## InAl4P5 (R3m), (11-20) surface, 3.9 Å film
PET-OMAD-S+D3(BJ) (machine-learned potential) results
surface energy: 1.02 J/m^2

## ordered InAs₀.₆Sb₀.₄ (112̄0) (#160), t_film = 6.6 Å
PBEsol results
electron affinity (EA): 4.51 eV

## GaAlN2 (P3m1), (11-20) surface, 6.3 Å film
PBEsol results
electron affinity (EA): 3.64 eV

## ordered Hf₀.₅Zr₀.₅O₂ (010) (#7), t_film = 10.1 Å
PBEsol results
surface energy: 1.88 J/m^2